Calculated properties

LDA predicts that Hf<sub>3</sub>ZrNb<sub>4</sub>N<sub>8</sub> (No. 187) (remark: doubtful: it includes the strain energy of another functional's geometry) has an energy of mixing ΔE<sub>mix</sub> (reference states: HfNbN<sub>2</sub> and ZrNbN<sub>2</sub>, both in space group P-6m2) of 0.394 meV per atom.
PBE predicts that HfZr3Nb4N8 (P-6m2) (remark: doubtful: it includes the strain energy of another functional's geometry) has an energy of mixing ΔE<sub>mix</sub> (reference states: HfNbN<sub>2</sub> and ZrNbN<sub>2</sub>, both in space group P-6m2) of 0.413 meV per atom.